Simulation summary

| formula | method | remark | activation barrier from the adsorbed reactant [eV] | energy of the transition state relative to the gas-phase reactant [eV] |
|---|---|---|---|---|
| Al(CH₃)Br₂* → AlBr₂* + CH₃* on the Al-terminated γ-TiAl (110) surface | rev-vdW-DF2 | this method missed its lab check | 0.32 | -1.48 |